Computed values

Ta2W5 (space group C2/m) (+2% biaxial strain in the (001) plane) was studied in PBEsol, where its volume equals 16.5 Å³/atom.

BaRu2SbP (space group I4mm) was studied in HSE06, where its energy of formation equals -0.84 eV/atom.

Co7In (space group Fm-3m) was studied in r2SCAN (remark: doubtful: two programs disagree under PBEsol), where its bulk modulus equals 173 GPa.

Within HSE06, Hf5ZrZn2O2 (space group Amm2) (at 4 GPa) is found to have a calculated band gap of 0.00 eV.

Within HSE06, Zn6Hg2S6TeSe (space group Imm2) (+1.6% biaxial strain in the (001) plane) is found to have a lattice constant a of 8.134 Å, a lattice constant b of 8.156 Å, a lattice constant c of 11.14 Å, a density of 5.356 g/cm³, a mean distance to the nearest neighbour of 2.405 Å and a shortest distance from Te to its first shell of neighbours of 2.602 Å.

Within HSEsol, Ti2RuNi2Si5 (space group P4/mmm) is found to have a density of states within about 0.4 eV of the Fermi level of 0.353 states/eV per atom.

Within r2SCAN+SOC, Sc3Pd2Zn3Ga (space group P-6) is found to have a volume of 17.2 Å³/atom.

Within r2SCAN, FeIrO4 (space group I41md) (remark: doubtful) is found to have a volume of 10.1 Å³/atom.

TiCo4Ni (space group F-43m) was studied in PBEsol, where its energy of formation equals -0.12 eV/atom.

C2F4 (space group P21/c) (at 2 GPa) was studied in GW (G0W0 from r2SCAN), where its calculated band gap equals 8.95 eV.

Within r2SCAN, V3Fe2Pt (space group P3m1) (on the lattice of Mn3Fe2Pt) is found to have a mean distance to the nearest neighbour of 2.538 Å and a mean distance from the V site to its 12 nearest neighbours of 2.688 Å.

MgSmPd4In2 (space group R-3m) was studied in PBEsol+SOC, where its density of states within about 0.2 eV of the Fermi level equals 1.460 states/eV per atom, its largest spin moment on one atom equals 5.309 μB and its largest orbital moment on one atom, in size equals 2.129 μB.

Within HSE06, IrPb (space group P63/mmc) is found to have a calculated band gap of 0.00 eV.

Within r2SCAN, Mn5FeC2 (space group Pmn21) (at 6 GPa) is found to have a longest distance from C to its first shell of neighbours of 1.994 Å and a change in volume of -1.675 %.

Within HSE06, Nb3MoC4 (space group I4/mmm) is found to have a lowest optical phonon at the zone centre (negative if imaginary) of 147.3 cm⁻¹.

Within revM06, AlBNP (space group C2/m) (at 10 GPa) is found to have a calculated smallest direct gap of 3.804 eV.